Calculated properties

DFT (r2SCAN) predicts that an O atom (bonded to 2 In and 2 Zn; 3.26 Å from the defect) at an O vacancy holding one H (charge -1; as H on metal; the missing O was bonded to 3 In and 1 Zn; nearest metals Zn at 1.5 Å, Zn at 1.7 Å, Zn at 1.8 Å, Zn at 2.4 Å and Zn at 3.2 Å) in amorphous InGaZnO4 (remark: such values missed their lab check; a learned potential made the glass; metals trap two of the electrons, and in HSE06 such forms are almost never as stable as charge +1; includes a lasting rearrangement of the glass) has a quadrupole coupling C_Q of ¹⁷O of -3.10 MHz and a field-gradient asymmetry η of 0.76.